Calculated properties

We ran HSE on the (11-20) facet of AlBAs2 (space group R3m) (slab thickness = 5.5 Å) (remark: doubtful: it includes the strain energy of another functional's geometry) and found that its surface energy is 0.75 J/m2.
When ZnCdIn2Ga2Se4Te4 (space group C2) is calculated with PET-OMat-S (machine-learned potential), the shear modulus (Hill average) is 15.75 GPa, the Young's modulus (Hill average) is 39.65 GPa, the highest zone-centre vibration of the computed cell is 228.7 cm⁻¹, the energy of mixing from CdInGaSe2Te2 and ZnInGaSe2Te2 in the C2 structure is 2.780 meV/atom, the Poisson's ratio (Hill average) is 0.259 and the longitudinal speed of sound in a polycrystal is 3.055 km/s.
We ran r²SCAN on the (101) facet of Hf2Ni2Ga (space group P4/mbm) (slab thickness = 11.8 Å) and found that its work function is 3.57 eV.
When Nb5Se4 (space group I4/m) is calculated with r²SCAN, the lattice constant a is 9.940 Å and the lattice constant c is 3.454 Å. Experiment gives it a = 9.868, c = 3.447 Å (Ti5Te4 type, single crystal, single-crystal X-ray diffraction).
When a neutral Ga vacancy (next to 1 N) in Ga2Al2NP3 (space group P1) (32-atom cell, from the pure elements) is calculated with WC (remark: doubtful: it includes the strain energy of another functional's geometry), the formation energy is 3.08 eV.
When Cr substituting for Si in orthorhombic BeSiN2 (space group Pna21) (1 in 8) is calculated with r²SCAN+rVV10 (remark: doubtful: it includes the strain energy of another functional's geometry), the substitution energy is 3.04 eV.
When Ba2SrMnS6 (space group Fm-3m) is calculated with vdW-DF, the magnetic moment is 0.33 μB/atom.
We ran AM05 on the (100) facet of TaRuRhGa (space group I-4m2) (slab thickness = 10.3 Å) and found that its work function is 4.31 eV.